Simulation summary

Within r2SCAN, MnRuBi2P2 (Pm) is found to have a formation energy of -0.14 eV/atom.

Hf4ZrSe10 (C2/m) was studied in rVV10, where its formation energy equals -1.29 eV/atom.